According to r2SCAN meta-GGA, an O atom (bonded to 2 Ga and 1 Zn; 2.78 Å from the defect) at interstitial H (charge -1; as H on metal; nearest metals Ga at 1.6 Å, Zn at 2.1 Å, Ga at 3.2 Å, Zn at 3.4 Å and In at 3.7 Å) in a-InGaZnO4 at a low density of 4.75 g/cm³ (remark: such values missed their lab check; a learned potential made the glass; usually not the lowest form at this charge) has a C_Q(¹⁷O) of 4.65 MHz and a ηQ of 0.69.